Simulation summary

crystal, space group, functional, result
Al1 Ca2 O5 Rh1, Cmc2_1, r2SCAN, distance to the next valence band 0.03 eV
Au1 Sn3 Ti5, Ima2, r2SCAN, states at Fermi level with spin-orbit coupling 0.69 per eV per atom
skutterudite CoAs3, -, r2SCAN, distance to the next valence band 1.14 eV
WMoSeS3, P3m1, r²SCAN+rVV10 shifted to the HSE06 gap, refractive index at 589 nm (across c) 4.75; refractive index at 589 nm (along c) 3.20